Simulation summary

crystal	system	method	remark	silicon 2p3/2 ionisation energy referred to the adsorbate-free surface's vacuum level after calibration against a single measured line [eV]	ΔEB(Si 2p3/2) relative to the substrate line [eV]	initial-state part of BE(Si 2p3/2) − BE(substrate Si 2p3/2) [eV]	relaxation contribution to the Si 2p3/2 chemical shift with respect to the substrate peak [eV]
pristine p(2×2)-reconstructed Si(100) with buckled dimers	Si atom (in I2Si; bonded to 2 I, and to Si of the surface) of reacted SiI4 (split into I2Si (on Si) and 2 × I (on Si)), areal coverage of 0.85 per square nanometer	r2SCAN ΔSCF on r2SCAN+rVV10 geometries	its lab check passed, but had no case like this; other products may be lower	105.67	1.42	1.10	0.32
surface of dried amorphous SiO₂, with exposed Si atoms under strain and 1.4 free OH per square nanometre	surface Si atom (bonded to 4 O, and to N of the adsorbate; 1.4 Å below the adsorbate-free surface's top heavy atom) beside intact adsorbed SiMe3(NHSiMe3), areal coverage of 0.69 per square nanometer	r2SCAN ΔSCF on r2SCAN+rVV10 geometries	its lab check passed, but had no case like this; one small patch, and a learned potential made the glass; the surface is metastable, as it has a lower form	109.08	0.27	0.70	-0.43